Simulation summary

tetragonal Co-Ni-Al compound CoNiAl$_{2}$ (P4/mmm) (at 16 GPa) was studied in DFT-LDA, where its lattice parameter a equals 2.735 Å, its cell parameter along the c axis equals 5.557 Å, its D$_{calc}$ equals 6.856 g/cm3, its mean nearest-neighbour (NN) spacing equals 2.376 Å, its minimum first-shell distance around Ni equals 2.391 Å and its maximum first-shell bond length around nickel equals 2.391 Å.